First-principles data

Task: estimate the DFT-r2SCAN result for the (102) surface of CuMg2GaS4 (space group I-42m).
Answer: surface energy σ 0.64 J/m2

Task: estimate the r2SCAN+rVV10 result for a (01-15) slab of rhombohedral CdAlSbTe (space group R3m) (remark: may be polar).
Answer: surface energy σ 0.68 J/m2

Task: estimate the DFT-r2SCAN result for a (100) slab of tetragonal NaAgGa2O4 (space group I-4).
Answer: surface energy σ 1.27 J/m2

Task: estimate the DFT-r2SCAN result for the (0001) surface of Fe7C3 (space group P63mc).
Answer: surface energy σ 2.16 J/m2

Task: estimate the DFT-PBEsol result for a (010) slab of orthorhombic MgCrB4 (space group Pbam).
Answer: surface energy σ 3.07 J/m2

Task: estimate the DFT-r2SCAN result for a (001) slab of triclinic SrLaTa2O3N3 (space group P1) (remark: may be polar).
Answer: surface energy σ 1.30 J/m2

Q: What does DFT-r2SCAN give for a (01-18) slab of rhombohedral Fe3Co4Si (space group R-3m)?
A: The surface energy σ is 2.47 J/m2.

Task: estimate the r2SCAN+rVV10 result for a (102) slab of tetragonal ZnIn2GeAs4 (space group I-42m).
Answer: surface energy σ 0.74 J/m2

Q: What does r2SCAN+rVV10 give for a (101) slab of orthorhombic InGe2Te3 (space group Immm)?
A: The surface energy σ is 0.42 J/m2.

Task: estimate the r2SCAN+rVV10 result for a (11-1) slab of monoclinic AsSe2 (space group P21).
Answer: surface energy σ 0.24 J/m2

Q: What does DFT-r2SCAN give for the (11-1) surface of Ca2Pt2Ge (space group C2/c)?
A: The surface energy σ is 0.94 J/m2.

Task: estimate the r2SCAN+U result for a (10-12) slab of hexagonal Mg2Ti3O8 (space group P63mc).
Answer: surface energy σ 1.24 J/m2